S segregated at the fcc Cu Σ5 (310)[001] symmetric tilt GB, areal solute density 1.24 atoms/nm² by r2SCAN (remark: this method missed its lab check) -> segregation energy from its most stable site in bulk Cu (negative if bound) (most stable site) -1.03 eV